Compound & System & Method & Remark & Result \\
\hline
intermediate of the gas-phase protolysis Ir(hfac)(CO)2 + HI → IrI(CO)2 + Hhfac & singlet, whose only reacting bonds are the old Ir-O and the new Ir-I; Hhfac: hexafluoroacetylacetone (enol), hfac: hexafluoroacetylacetonate & ωB97X-D3(BJ) & - & Ir–O distance (bond broken in the reaction) 2.07 angstrom; Mayer bond order of the reaction's scissile Ir–O bond 0.68; H–I distance (bond broken in the reaction) 2.98 angstrom; Mayer bond order of the reaction's scissile H–I bond 0.04; Ir–I separation for the bond created by the reaction 2.62 angstrom; Mayer bond order of the Ir–I bond formed in the reaction 0.79 \\
homogeneous gas reaction of IrCl(CO)$_3$ with N$_2$O yielding IrOCl(CO)$_3$ and N$_2$ by transfer of an oxygen atom & - & ωB97X-D3(BJ) & a species has a lower, rearranged form & Ir-O distance (new bond, first product) 1.78 angstrom; BO_Mayer(Ir–O) of the new bond in product 1 1.53; Hirshfeld atomic charge of iridium in product 1 0.27 e \\